DFT results

compound  space group  functional  result
RhHf3S6  R-3  r2SCAN  states at the Fermi level per eV per atom of its element (Rh 4d) 0.92; states at the Fermi level per eV per atom of its element (Hf 5d) 0.49; states at the Fermi level per eV per atom of its element (S 3p) 0.094
Tl2HfI4Cl2  C2/m  r2SCAN+rVV10  energy above hull 7 meV/atom; cohesive energy 3.43 eV/atom; density 6.21 g/cm³; formation energy with spin-orbit coupling -1.177 eV/atom
LaFeCo2  R-3m  r2SCAN  elastic constant (C11) 140 GPa; elastic constant (C12) 92.9 GPa; elastic constant (C13) 37.5 GPa; elastic constant (C33) 157 GPa; elastic constant (C44) 10.9 GPa; elastic constant (C14) 6.3 GPa
Fr2In2As2O  C2/m  r2SCAN+rVV10  electrons per atom (filled shells, In 5s) 1.0; band centre from the valence band top (filled shells, In 5s) -5.21 eV; electrons per atom (filled shells, In 5p) 1.5; band centre from the valence band top (filled shells, In 5p) -4.06 eV; electrons per atom (filled shells, As 4s) 1.6; band centre from the valence band top (filled shells, As 4s) -9.56 eV